Simulation summary

LDA run on ordered In0.25Ga0.75Te (space group P63mc), Sn-on-Ga substitution (site 1 of 3), 1 in 18 (remark: doubtful: it includes the strain energy of another functional's geometry) finished: substitution energy E_sub = 1.0 eV
HSE06 run on CuPbF6 (space group P-1), Al-on-Cu substitution, 1 in 4 finished: substitution energy E_sub = -7.1 eV
PBEsol run on Ba2TiRuO6 (space group P4/mmm), P-on-O substitution (next to 2 Ru), 1 in 18 finished: substitution energy E_sub = 4.4 eV
r2SCAN+SOC run on A15 Mo3Pt (space group Pm-3n), Pb substituting for Pt, 1 in 8 finished: substitution energy E_sub = 2.1 eV
LDA run on SnGeSi3 (space group R-3m), Bi substituting for Sn, 1 in 6 (remark: doubtful: it includes the strain energy of another functional's geometry) finished: substitution energy E_sub = 1.1 eV
HSE06 run on TaW2MoP4 (space group P-6m2), S substituting for P (next to 3 Ta and 3 W), 1 in 16 finished: substitution energy E_sub = 0.7 eV
SOGGA run on Ba3Au2Zn2As4 (space group P-3m1), Cd substituting for Au, 1 in 6 (remark: doubtful: it includes the strain energy of another functional's geometry) finished: substitution energy E_sub = 1.0 eV
mBEEF run on YB6 (space group Pm-3m), Pt substituting for Y, 1 in 4 finished: substitution energy E_sub = 4.2 eV
PET-OMat-S (machine-learned potential) run on TaNbMo6 (space group P4/mmm), Hf substituting for Nb, 1 in 4 finished: substitution energy E_sub = 0.1 eV
PBEsol run on ordered AgInS0.5Te1.5 (space group C2), O-on-S substitution, 1 in 4 finished: substitution energy E_sub = -0.4 eV
PBEsol run on Ta3GaC (space group Cmcm), Mo substituting for Ta (15-fold site), 1 in 18 finished: substitution energy E_sub = 0.6 eV
r2SCAN+D3(BJ) run on 2H-WSe2 (space group P63/mmc), Ni-on-W substitution, 1 in 18 finished: substitution energy E_sub = 3.6 eV
r2SCAN+D3(BJ)-ATM run on Cu2ZnSnO4 (space group Pmm2), Mg-on-Cu substitution (site 1 of 2), 1 in 8 finished: substitution energy E_sub = -4.2 eV
WC run on CdPtRh2O6 (space group Cmmm), F substituting for O (2-fold site), 1 in 24 (remark: doubtful: it includes the strain energy of another functional's geometry) finished: substitution energy E_sub = -1.1 eV
PET-OMat-S (machine-learned potential) run on Ca3HfZr2N6 (space group C2/m), As-on-N substitution (next to 3 Ca, 2 Hf and 1 Zr), 1 in 18 finished: substitution energy E_sub = 3.4 eV
PET-OMat-S (machine-learned potential) run on AlB2-type HfB2 (space group P6/mmm), Pd-on-Hf substitution, 1 in 8 finished: substitution energy E_sub = 4.5 eV